Calculated properties

Formula; Symmetry; Case; Method; Result
zinc tin oxide (Zn3Sn2O7); Cmc21, no. 36; V_{Sn}[0], 48-atom cell; r²SCAN; "M_tot per cell 4 Bohr magnetons; highest spin moment of any atom 0.688 Bohr magnetons"
intermetallic TiNiAl5; R3m, no. 160; -; LDA; density of electronic states g(E) within roughly 0.4 eV on either side of the Fermi level 0.543 states/eV per atom